DFT results

## low-density non-crystalline InGaZnO4 (mass density 5.53 g/cm³), O atom (bonded to 2 Ga at 1.79 to 1.80 Å), defect-free, quenched sample 3
LAK on r²SCAN geometries results
remark: such values missed their lab check; a learned potential made the glass
¹⁷O quadrupole coupling C_Q (eQV_zz/h): -5.92 MHz